| formula | space group | functional | calculated lowest direct bandgap [eV] | calculated energy gap including spin-orbit interaction [eV] | density [g/cm^3] | energy relative to competing phases [meV per atom] |
|---|---|---|---|---|---|---|
| Ba4SrH4(CN2)3 | P4/mbm | HSEsol | 3.08 | 3.08 | 4.24 | 24 |
| CsGeOF | Pna21 | HSE06 | 3.97 | 3.96 | 3.79 | 43 |